Calculated properties

Crystal & Symmetry & System & Method & Remark & Substitution energy [eV] \\
\hline
gold(I) bromide (AuBr) & Fddd, no. 70 & point defect Se_Br, +2% (110) epitaxial strain, dopant fraction 1/16 & GGA-PBE & - & 0.85 \\
MgAu2Al & P63/mmc, no. 194 & point defect Sn_Al, 1 in every 8 substituted & GGA-PBE & - & 0.88 \\
CuPt-type In0.5Al0.5P & - & point defect S_P (next to 3 Al and 1 In), 1 in every 14 substituted & GGA-PBE & doubtful: it includes the strain energy of another functional's geometry & 0.32 \\
spinel cadmium chromite & Fd-3m, no. 227 & point defect Al_Cd, 1 in every 4 substituted & r²SCAN & - & -2.42 \\
InGa2N3 & P3m1, no. 156 & point defect Al_In (site 2 of 2), 1 in every 6 substituted & GGA-PBE & - & -3.53 \\
potarite (PdHg) & P4/mmm, no. 123 & point defect Ga_Hg, 1 in every 16 substituted & MACE-MPA-0 (machine-learned potential) & - & -0.75 \\
CdHgSSe & P3m1, no. 156 & point defect Sb_Se, 1 in every 9 substituted & GGA-PBEsol & - & 1.96 \\
MoVS4 & P-6m2, no. 187 & point defect Cl_S (next to 3 Mo), 1 in every 16 substituted & PBE+D3(BJ) & - & 0.62 \\
IrCoCu2Al4 & Cmm2, no. 35 & point defect Fe_Cu, 1 in every 8 substituted & GGA-PBEsol & - & 0.84 \\
Ga3AlN2P2 & Cm & O substituting for N (next to 4 Ga), 1 in 8 & PBE+D3 & doubtful: it includes the strain energy of another functional's geometry & -1.37 \\
MgZnSe2 & P3m1 & Cu substituting for Zn, 1 in 9 & r²SCAN & - & 2.00 \\
alpha-titanium & - & point defect Sc_Ti, 1 in every 36 substituted & GGA-PBE & - & 0.22 \\
NaSn5 & P-421m, no. 113 & point defect In_Na, 1 in every 4 substituted & r²SCAN & - & 0.99 \\
PdNiSi & P31m, no. 157 & point defect Sn_Si (next to 3 Ni and 6 Pd), 1 in every 9 substituted & optB88-vdW & doubtful: it includes the strain energy of another functional's geometry & 0.86 \\
alpha-lithium aluminate & - & point defect Si_Al, -0.75% equibiaxial strain in (0001) ∥ cubic {111}, replacing 1 in every 7 & PET-OMat-S+D3(BJ) (machine-learned potential) & - & 3.98 \\
NbWSe4 & P-6m2 & V substituting for W, 1 in 4 & r2SCAN+D3(BJ) & - & -0.33 \\
selenium (Se) & P3121, no. 152 & point defect Bi_Se, 1 in every 27 substituted & MACE-MPA-0+D3(BJ) (machine-learned potential) & doubtful: it relaxed to a cell whose proportions differ from the given one's by over 8% & -0.24 \\
shandite Rh3Sn2S2 & - & point defect Bi_S, 1 in every 8 substituted & PET-OMAD-S (machine-learned potential) & - & 1.69 \\
Sc5AlN6 & P2/m, no. 10 & point defect O_N (site 2 of 4), 1 in every 12 substituted & DFT-LDA & doubtful: it includes the strain energy of another functional's geometry & -3.18 \\
InGaSb2 & P1 & As substituting for Sb (next to 2 Ga and 2 In), 1 in 18 & r²SCAN & doubtful: it includes the strain energy of another functional's geometry & -0.23 \\
C & Fd-3m & Ge substituting for C, 1 in 54 & GGA-PBEsol & - & 6.71 \\
vanadium nitride (VN) & P63/mmc, no. 194 & point defect Mn_V, 1 in every 18 substituted & r2SCAN+rVV10 & doubtful: it includes the strain energy of another functional's geometry & 1.88 \\
ZrPtSe4 & P-3m1 & In substituting for Pt, 1 in 4 & PET-MAD-S 1.6 (machine-learned potential) & doubtful: it includes the strain energy of another functional's geometry & 0.26 \\
ordered W0.5Mo0.5N & P63/mmc, no. 194 & point defect S_N, 1 in every 16 substituted & GGA-PBEsol & - & 2.33 \\